With r2SCAN+SOC, we obtain for an Au atom occupying a Cu lattice site in MgCuIn4 [I4/mcm] (sublattice concentration 1/4) (remark: doubtful: it includes the strain energy of another functional's geometry) an energy of substitution of -0.91 eV.

With r2SCAN+D3(BJ), we obtain for a B atom occupying a Se lattice site (site 3 of 3) in ZrSe3 [P21/m] (sublattice concentration 1/24) (remark: doubtful: it includes the strain energy of another functional's geometry) an energy of substitution of 4.26 eV.

Calculations on an Ir atom occupying a W lattice site in α-WO3 [P4/ncc] (sublattice concentration 1/8) with AM05 (remark: doubtful: it includes the strain energy of another functional's geometry) yield an energy of substitution of 7.22 eV.

Calculations on Pb substituting for Sb in Y4SiSb2 [I-42d] (1 in 8) with r2SCAN+rVV10 yield an energy of substitution of 1.09 eV.

Calculations on an Au atom occupying an Ir lattice site in Ti2IrSi2 [P4/mbm] (sublattice concentration 1/8) with PBEsol yield an energy of substitution of 1.46 eV.

With SevenNet-0 (machine-learned potential), we obtain for a Bi atom occupying a Te lattice site (site 1 of 2) in Ge6S3SeTe2 [P1] (sublattice concentration 1/4) an energy of substitution of 0.69 eV.

With PBEsol, we obtain for a Ni atom occupying a Pt lattice site in L12 Fe3Pt [Pm-3m] (sublattice concentration 1/8) an energy of substitution of 0.53 eV.

With r2SCAN+SOC, we obtain for Hg substituting for In in InGa2AlP4 [Pm] (1 in 4) an energy of substitution of 1.66 eV.

With PET-OMat-S (machine-learned potential), we obtain for a Mn atom occupying a Co lattice site in TaCoNiSi3 [R3m] (sublattice concentration 1/4) an energy of substitution of 0.87 eV.

Calculations on a C atom occupying an As lattice site (site 3 of 4) in Ga4Al3As4Sb3 [P1] (sublattice concentration 1/8) with r2SCAN+D3(BJ)+SOC (remark: doubtful: it includes the strain energy of another functional's geometry) yield an energy of substitution of 2.52 eV.

Calculations on Ca substituting for K in KLaSiS4 [P21] (1 in 4) with HSE06 (remark: doubtful: it includes the strain energy of another functional's geometry) yield an energy of substitution of 1.04 eV.

With r2SCAN, we obtain for a Si atom occupying a Sb lattice site in BaRh2Sb [R-3m] (sublattice concentration 1/8) an energy of substitution of 0.14 eV.

With SG4, we obtain for a Mg atom occupying a Bi lattice site (site 1 of 2) in rhombohedral BaBiO3 (sublattice concentration 1/6) (remark: doubtful: it includes the strain energy of another functional's geometry) an energy of substitution of -2.38 eV.

With HSE06, we obtain for a Ti atom occupying a Zr lattice site in Ba2ScZrO6 [Fm-3m] (sublattice concentration 1/4) an energy of substitution of 0.12 eV.

Calculations on a Ti atom occupying a vanadium lattice site in VCrB2 [Amm2] (sublattice concentration 1/7) with r2SCAN+SOC yield an energy of substitution of -0.16 eV.

With HSE06, we obtain for a Pd atom occupying an Au lattice site in CoAuSn6 [R-3] (sublattice concentration 1/4) an energy of substitution of -0.60 eV.